HSE06@PBE predicts that SrCaPt<sub>3</sub>O<sub>8</sub> [R3m, #160] (ε = -2.4% along [11-20], all other strain components zero) has a calculated VBM–CBM gap of 2.6 eV.